Simulation summary

Calculations on W₂Ta₂S₃TeSe₄ (P3m1, #156) with DFT-r2SCAN yield a DOS near E_F (about ±0.4 eV) of 0.402 states/eV per atom.

With DFT-r2SCAN, we obtain for YPtGa₃(100) (I4̄m2, #119) (4.1 Å film) a DOS near E_F (about ±0.2 eV) of 0.650 states/eV per atom.

Calculations on PbSiGe₂ (Pmm2, #25) with DFT-PBE yield a DOS near E_F (about ±0.4 eV) of 0.123 states/eV per atom.

Calculations on a substitutional tin impurity at the arsenic site (next to 6 Sb) in LaSb₂As₃ (Amm2, #38) (under +1.5% of biaxial strain in the (10-10) plane (on the ordered crystal's own axes), 8.33% Sn) with DFT-PBE yield a lattice parameter along the a axis of 10.87 Å, a b lattice parameter of 4.231 Å, a c of 7.174 Å, an average of the 6 shortest interatomic distances from the doping site of 3.056 Å and a change in average atomic volume of 0.915 %.